a-InGaO (In:Ga = 1:2), In atom (neighbours O at 2.05, 2.10, 2.12, 2.19 and 2.28 Å; nearest metal Ga at 3.05 Å; 2.29 Å from the defect) at an O vacancy with one H 3.7 Å away (charge 0; as H on metal; the missing O was bonded to 3 Ga; the metals nearest to the vacant site are Ga at 1.7 Å, In at 2.2 Å, In at 2.3 Å, In at 3.0 Å and Ga at 3.4 Å) by HSE06 on r2SCAN geometries (remark: not checked against measurements; a learned potential made the glass; this method's Ga and In couplings were 30 to 70% too small in two measured radicals; the isotropic part lacks core polarization; this form is never the stable one in HSE06) → isotropic ¹¹⁵In HFCC 193 MHz, principal value of A(¹¹⁵In) with the smallest magnitude 182 MHz, second-strongest principal hyperfine coupling to the indium-115 nucleus 184 MHz, ¹¹⁵In A-tensor principal value (largest by absolute value) 213 MHz
amorphous InGaZnO4 of low density (4.75 g/cm³), In atom (neighbours O at 2.05, 2.11, 2.13, 2.14 and 2.23 Å; nearest metal Zn at 2.94 Å; 4.37 Å from the defect) at an O vacancy holding one H (charge 0; as H on metal; the missing O was bonded to 2 In, 1 Ga and 1 Zn; nearest metals In at 1.9 Å, In at 2.5 Å, Zn at 2.6 Å, Ga at 2.9 Å and Zn at 3.4 Å) by r2SCAN meta-GGA (remark: not checked against measurements; a learned potential made the glass; it may ionize in a larger cell; this method's Ga and In couplings were 30 to 70% too small in two measured radicals; the isotropic part lacks core polarization; this form is never the stable one in HSE06) → isotropic ¹¹⁵In HFCC 146 MHz, principal value of A(¹¹⁵In) with the smallest magnitude 145 MHz, second-strongest principal hyperfine coupling to the indium-115 nucleus 146 MHz, ¹¹⁵In A-tensor principal value (largest by absolute value) 148 MHz